SevenNet-0 (machine-learned potential) gives Ti₂SnBaO₆ (Amm2, #38) an E_f of -2.73 eV/atom.